With DFT (r2SCAN), we obtain for triclinic Cs2NiPt3Ge4 (space group P1, triclinic) a crystallographic density Dx of 7.79 g cm⁻³, an energy relative to competing phases of 19 meV atom⁻¹, an energy of cohesion of 4.30 eV atom⁻¹ and a density of states at the Fermi level of 0.20 per eV per atom.